With B3LYP-D4/C-PCM with no outer waters, we obtain for aqueous [Al(C4H5O6)(H2O)4]²⁺ (octahedral, singlet, ligand bound by 1 alcohol OH and 1 carboxyl O, protonated at alcohol O, carboxyl O and coordinated alcohol O; ligand, in any protonation state: L-tartrate) a bond length from Al to the ligand's carboxyl O of 1.851 Å, a bond length from Al to the ligand's alcohol OH of 1.915 Å, a shortest bond length from Al to water of 1.892 Å and a longest bond length from Al to water of 1.931 Å.
Calculations on the aqueous [Al(C6H13NO4)(OH)(H2O)4]²⁺ ion (octahedral, singlet, ligand bound by 1 carboxyl O, protonated at alcohol O ×2 and amine N; ligand, in any protonation state: bicinate) with B3LYP-D4/C-PCM with no outer waters yield a bond length from Al to the ligand's carboxyl O of 1.879 Å, a bond length from Al to hydroxide of 1.777 Å, a shortest bond length from Al to water of 1.943 Å and a longest bond length from Al to water of 1.971 Å.